Simulation summary

formula  symmetry  theory  remark  result
HfOsSi  P-62m, #189  DFT-r2SCAN  not checked against measurements; the phonons aren't converged; the lattice has imaginary phonons at 295 K in one or more functionals  ρ₀λ product along a (constant mean free path approximation) 33.7 ×10⁻¹⁶ Ω m²; ρ₀λ product along c (constant mean free path approximation) 6.88 ×10⁻¹⁶ Ω m²; direction-averaged ρ₀λ product (constant mean free path approximation) 14.7 ×10⁻¹⁶ Ω m²
scandium digermanide (ScGe2)  Cmcm, #63  DFT-HSE06  not checked against measurements  ρ₀λ product along a (constant mean free path approximation) 12.9 ×10⁻¹⁶ Ω m²; (ρ₀λ)_b, constant mean free path 19.4 ×10⁻¹⁶ Ω m²; ρ₀λ product along c (constant mean free path approximation) 9.54 ×10⁻¹⁶ Ω m²; direction-averaged ρ₀λ product (constant mean free path approximation) 12.8 ×10⁻¹⁶ Ω m²
molybdenum (Mo)  -  RPBE  not checked against measurements  resistivity–mean free path product, constant-λ approximation 6.20 ×10⁻¹⁶ Ω m²
PtCu3  Pm-3m  TASK  not checked against measurements  resistivity–mean free path product, constant-λ approximation 8.71 ×10⁻¹⁶ Ω m²